[DFT (r2SCAN)] Li4OsH6 [R-3c], Co substituting for Os, 1 in 4: substitution energy = 1.34 eV
[PET-OMat-S (machine-learned potential)] intermetallic YCo2In [Pmma, #51], Cd substituting for In, 1 out of 8: substitution energy = 0.20 eV
[DFT (r2SCAN)] intermetallic SrMg5Zn2 [Immm, #71], Ag substituting for Mg (10-fold site), 1 out of 15: substitution energy = -0.12 eV
[DFT (PBEsol)] Nb3Mn8In [P3m1], Ta substituting for Nb (next to 1 In, 12 Mn and 3 Nb), 1 in 9: substitution energy = -0.15 eV
[PET-OMat-S (machine-learned potential)] W2Mo4C5Si [P3m1], Ga substituting for Si, 1 in 4: substitution energy = 0.31 eV
[PET-OMat-S (machine-learned potential)] intermetallic MnFePtNi [Imm2, #44], Au substituting for Ni, 1 out of 8: substitution energy = 0.42 eV
[DFT (r2SCAN)] orthorhombic BeSiN2, Ti substituting for Si, 1 out of 8: substitution energy = 0.54 eV
[MS-B86bl] Zr2Sn3S5Se5 [P3m1, #156], I substituting for Se (site 5 of 5), 1 out of 15 (remark: doubtful: it includes the strain energy of another functional's geometry): substitution energy = 0.52 eV